Calculated properties

Compound	Space group	System	Theory	Remark	Result
gaseous TaBr2⁻	-	triplet, anion of: tantalum dibromide	ωB97M-V//ωB97X-D3(BJ)	the singlet is spin-contaminated, so the true gap is probably about twice this; a ground state's spin is unsure	E(singlet) − E(triplet) 0.32 eV
a-InGaZnO (In:Ga:Zn = 2:1:1)	-	In atom (bonded to 6 O; 3.45 Å from the defect) at an O vacancy holding one H (charge -1; as H on metal; the missing O was bonded to 1 In, 1 Ga and 2 Zn; nearest metals In at 1.8 Å, Zn at 2.0 Å, Zn at 2.3 Å, Ga at 2.7 Å and Ga at 3.5 Å)	LAK on r²SCAN geometries	such values missed their lab check, which had only other elements; a learned potential made the glass; it may ionize in a larger cell; metals trap two of the electrons, and in HSE06 such forms are almost never as stable as charge +1	¹¹⁵In nuclear quadrupole coupling constant (C_Q) -138 MHz
elementary step SiH2Br2* → SiH2Br* + Br* on Si-terminated MoSi2(10-11) (hexagonal phase)	-	-	optB88-vdW//rev-vdW-DF2	not checked against measurements; the surface itself rearranges	ΔE_rxn (species adsorbed separately) -0.83 eV
solid Ru(C5Me5)2	-	molecular crystal, space group Cmce, 2 formula units per primitive cell, hypothetical packing copied from the Fe analogue	r²SCAN-D4//rev-vdW-DF2	the same calculation in rev-vdW-DF2 missed its lab check on differences between like compounds	static energy of sublimation ΔE_sub, phonons and molecular vibrations excluded 95.1 kJ mol⁻¹; sublimation enthalpy ΔH_sub at 298 K 90.3 kJ mol⁻¹; ΔE_disp (D4 part of the static sublimation energy) 69.8 kJ mol⁻¹
O adatom on Cp-covered Mo(110) (1.7 Cp nm⁻²)	-	1.75 nm² cell	optB88-vdW//rev-vdW-DF2	the same calculation in rev-vdW-DF2 missed its lab check on clean surfaces	energy of formation from H2O(g) and H2(g) -1.91 eV
As-doped Si3Ge (P-4m2, 6.25% of Ge sites substituted, 7.5×10²⁰ cm⁻³)	-	ordered alloy, periodic array of neutral dopants, at the undoped r2SCAN lattice, no spin-orbit coupling	r2SCAN	the same calculation in HSE06 missed its lab check	theoretical E_g(doped) − E_g(undoped), taken between host-like band edges -0.051 eV
(11-20)-plane 180° domain wall of wz-MgTe	-	the armchair inversion boundary, at +3% biaxial strain across the polar axis	r²SCAN+rVV10	-	average magnesium bond length within a domain 2.824 angstrom; mean bond length of Mg at the wall 2.827 angstrom; average Mg bond length at the saddle point of domain-wall motion 2.818 angstrom
gas-phase dissociative ionization e⁻ + Ta(O)Me → TaO⁺ + CH3 + 2 e⁻	-	-	CCSD(T)//ωB97X-D3(BJ)	not checked against measurements	0 K thermochemical threshold energy 10.48 eV
t-phase HfO2 (P42/nmc) with 12.5% Sm (cation-site basis) and 3.12% compensating O vacancies (O-site basis)	-	stress-free, one quasi-random Hf28Sm4O62 cell	HSE06 on r²SCAN+rVV10 geometries	not checked against measurements; the tetragonal cell is distorted, and is tetragonal only on average; nearer to cubic than to tetragonal; 4f levels left out	theoretical bandgap energy (counting any defect levels) 5.96 eV
OH-covered Cu2O(100) (5.6 bridging OH per nm²), a model for native Cu oxide	-	reaction Mo(MeCp)(CO)2(NO) → Mo(MeCp)(CO)(NO)* + CO (Mo(MeCp)(CO)2(NO) = dicarbonyl(methylcyclopentadienyl)(nitrosyl)molybdenum), 1.43 nm² cell, gas at 10 Pa	transition-state theory on HSE06-D3(BJ)//r²SCAN+rVV10	r2SCAN+rVV10 missed its lab check on sticking probabilities; with estimated vibrations	base-10 logarithm of the unimolecular rate constant from the adsorbed state in s⁻¹ at 250 °C -4.1
c-BN	-	O_N–C_N complex, in its lowest form at each charge	HSE06	not checked against measurements	ΔE_f (q = 0) at a hydrostatic volume change ΔV/V_0 = -1.5% 83 meV; ΔE_f (q = 0) at a hydrostatic volume change ΔV/V_0 = +1.5% -84 meV; change in defect formation energy at -2% biaxial strain in the (001) plane, most favorable orientation, charge state 0 157 meV; change in defect formation energy at +2% biaxial strain in the (001) plane, most favorable orientation, charge state 0 -187 meV; formation energy at -1% strain under [110] uniaxial stress relative to the unstrained crystal, charge state 0, energetically most favourable orientation 35 meV; formation energy at +1% strain under [110] uniaxial stress relative to the unstrained crystal, charge state 0, energetically most favourable orientation -54 meV
dissociative electron attachment to gas-phase CCl2BrI yielding CCl2I⁻ + Br	-	-	r²SCAN-D4//ωB97X-D3(BJ)	not checked against measurements	0 K thermochemical threshold energy -0.06 eV
GaCl3 adsorbed on bare β-Ga2O3(010)	-	coverage 0.73 per nm², intact	HSE06-D3//r²SCAN+rVV10	not checked against measurements; counts from the monomer, though the vapour can be largely dimers; the surface is metastable, as it has a lower form; at best metastable, as a reacted form is lower in r2SCAN+rVV10	energy of adsorption, negative when adsorption is favorable -2.89 eV
Sn-doped SiGe (F-43m, 7.3×10²⁰ cm⁻³, 3.12% of Ge sites substituted)	-	ordered alloy, periodic array of neutral dopants, at the undoped r2SCAN lattice, no spin-orbit coupling	HSE06 on r²SCAN geometries	not checked against measurements	L-valley energy relative to the conduction band minimum in the undoped host 0.427 eV; L-valley energy shift with respect to the CB edge due to doping 0.020 eV
second transition state in the aqueous cleavage of the B-O bond of B(OH)2-OSi(OH)3 (a cluster model of borosilicate glass) by water (helped by HF)	-	3 further explicit waters, etchant at 1 mol/L, associative path; at this point: B-O breaks and 3 H transfers	B3LYP-D4/C-PCM	-	d(B–O) for the bond to the leaving group 1.612 angstrom; unsigned wavenumber of the imaginary mode 448 1/cm
Ru(EtCp)2 adsorbed on amorphous HfO2 with 6.7 OH per nm²	-	coverage 0.84 per nm², intact	r²SCAN+rVV10	one small patch, and a learned potential made the glass	d_min(H_ads···Hf_surf), nonbonded 2.96 angstrom; largest adsorption-induced change in Ru-C bond length 0.013 angstrom
non-crystalline InGaZnO4	-	In atom (bonded to 6 O; 3.83 Å from the defect) at interstitial H (charge -1; as H on metal; nearest metals Zn at 1.7 Å, Ga at 1.9 Å, In at 3.0 Å, In at 3.3 Å and Zn at 3.4 Å)	r2SCAN	not checked against measurements; a learned potential made the glass; usually not the lowest form at this charge; without the cell's charged background, about 0.2 eV higher per unit of positive charge; with the core hole its sign may differ	In 1s XPS binding energy shift (initial-state approximation) referenced to the mean of all In sites in the defect-free film -0.14 eV; In 1s binding energy shift without final-state effects, relative to the same atom in the absence of the defect -0.10 eV
CH3NC* → CH2NC* + H* on Cu(111)	-	-	rev-vdW-DF2	not checked against measurements	ΔE_rxn (species adsorbed separately) 0.81 eV
dissociative ionization of gaseous Zr(OH) by electron impact yielding Zr⁺ + OH + 2 e⁻	-	-	ωB97M-V//ωB97X-D3(BJ)	not checked against measurements; an atom's spin-orbit lowering may be too small	0 K thermochemical threshold energy 11.74 eV
bare (0001) surface of α-Al2O3	-	surface O atom (bonded to H and 3 Al; donating an H bond to O; 0.1 Å below the adsorbate-free surface's top heavy atom) beside reacted HCOOH (split into CHO2 (on Al) and H (on O)), coverage 0.73 per nm²	r²SCAN+rVV10	other products may be lower	d(O–H) 1.02 angstrom; minimum bond distance r_min(O–Al) 1.80 angstrom; largest bonded O–Al distance 1.99 angstrom; r(H···O) as hydrogen-bond donor 1.53 angstrom
interstitial H near the interface of HfO2/SiO2 on Si0.75Ge0.25(001) strained to Si	-	1.6 Å into the amorphous SiO2 from interface 1, the upper (001) face of Si0.75Ge0.25 against SiO2, bonded to 1 O at charge +1, bonded to 1 Si at charge -1	HSE06	one site in one model; shallow levels aren't counted	stable charge state across the Si0.75Ge0.25 band gap -1 e
TiAl3	No. 139	F_Al, the 2b Al site, D022 structure	PBEsol + defect scattering theory	not checked against measurements	average residual resistivity per at.% over crystal directions, dilute limit 25.0 μΩ cm per at.%
a-InGaZnO (In:Ga:Zn = 10:1:1)	-	H atom (neighbours In at 1.92 Å (which has 5 O), In at 2.15 Å (4 O); nearest O at 2.70 and 2.76 Å) at an O vacancy holding one H (charge +1; as H on metal; the missing O was bonded to 2 In, 1 Ga and 1 Zn; nearest metals In at 2.1 Å, Zn at 2.2 Å, In at 2.2 Å, Ga at 2.4 Å and In at 3.6 Å)	r2SCAN	such values missed their lab check, which had only other elements; a learned potential made the glass	²H quadrupolar coupling constant (C_Q) 0.029 MHz; electric-field-gradient (EFG) asymmetry η 0.68
reaction NiCp2(g) + 1/3 Si3H8(g) → NiSi(s) + 2 CpH(g) + 1/3 H2(g)	-	-	rev-vdW-DF2	this method missed its lab check, putting depositions too far uphill	electronic energy of reaction -2.18 eV; reaction Gibbs energy at 200 °C with all gaseous species at partial pressures of 1 bar -2.64 eV; reaction Gibbs energy at 300 °C with all gaseous species at partial pressures of 1 bar -2.75 eV; reaction Gibbs energy at 400 °C with all gaseous species at partial pressures of 1 bar -2.86 eV
clean Si(001)-(2×1)	-	reaction AsH3(g) → AsH2* + H* (dissociative adsorption; AsH2 goes to the Si atom and H to the Ge atom) at neighbouring atoms of two dimers in one row (bare Si and bare Ge), 2.36 nm² cell	HSE06-D3(BJ)//r²SCAN+rVV10	r2SCAN+rVV10 missed its lab check on barriers; a state with two lone dangling bonds may have a lower, spin-polarized form	activation barrier from the adsorbed state 0.48 eV; E_TS relative to separated reactants -0.70 eV; energy barrier of the reverse step 1.29 eV
bond scission in adsorbed NCCN to give 2 CN* on Rh(211)	-	-	RPBE//rev-vdW-DF2	-	E_TS − E_IS, with the adsorbed reactant as initial state 0.37 eV
atomic H adsorbed on Ge(100)-(2×1), with one OH and one H on each dimer, and every OH on the same side of the row	-	coverage 0.78 per nm², reacted: OH2 (with OH from the surface, unbound)	r²SCAN+rVV10	not checked against measurements; other products may be lower	reactive adsorption energy from the gas (negative if exothermic) -1.89 eV
a free-standing (100) film of 8 cation layers cut from tetragonal (P42/nmc) ZrO2	-	indexed on a 3.6 × 3.6 × 5.2 Å cell, with 3 × (O replaced by 2 F) on each face per 37 Å² cell	one-shot HSE06 on r²SCAN+rVV10 orbitals and geometries	not checked against measurements; it may have no barrier to the lower form; only metastable	surface energy γ (mean of both faces, relative to the crystal and free HF and H2O at 0 K) -0.81 J m⁻²; formation energy relative to bulk monoclinic P21/c and gas-phase HF and H2O at 0 K -141.4 meV per cation
amorphous Ga-Zn oxide (Ga:Zn = 1:2)	-	Ga atom (bonded to 4 O; 3.40 Å from the defect) at interstitial H (charge +1; as a hydroxyl; nearest metals Zn at 2.3 Å, Zn at 2.4 Å, Ga at 2.5 Å, Zn at 2.5 Å and Zn at 2.6 Å)	HSE06 on r²SCAN geometries	such values missed their lab check; a learned potential made the glass	⁷¹Ga quadrupolar coupling constant C_Q 9.4 MHz
Al	No. 225	B-O interstitial pair, 108-site supercell, 2.62 Å apart, sharing no host neighbours, B beside 4 Al, O beside 4 Al	r2SCAN	not checked against measurements	pair binding energy (positive when binding is favorable) -0.564 eV
gaseous (allyl)(cyclopentadienyl)palladium (PdCp(allyl))	-	C atom (bonded to H, 2 C and Pd; C-C 1.40 to 1.44 Å, C-Pd 2.41 Å; one of 5 alike), isolated molecule	PBEsol ΔSCF on r²SCAN+rVV10 geometries	its lab check passed, but lacked some of these elements	vacuum-referenced C 1s core-level binding energy calibrated against one experimental peak 289.83 eV; C 1s CLS relative to C coordinated to 4 H in an isolated CH4 molecule -1.01 eV
silanol-terminated SiO2(101) in the α-cristobalite structure, α_OH = 4.9 OH/nm² (single silanols only)	-	reaction O-Mo(NtBu)2(NMe2)* → O-Mo(NtBu)(NMe2)(NH)* + Me2C=CH2 (alkene elimination; following O-H* + Mo(NtBu)2(NMe2)2 → O-Mo(NtBu)2(NMe2)* + HNMe2; the grafted Mo is bonded to one O of the surface), 1.63 nm² cell	rev-vdW-DF2//r²SCAN+rVV10	not checked against measurements	reaction energy to the separated products 2.09 eV; best-site reaction energy, products separated 1.22 eV; energy of reaction to the adsorbed products (desorption not included) 1.58 eV; desorption energy E_des (gaseous product) 0.51 eV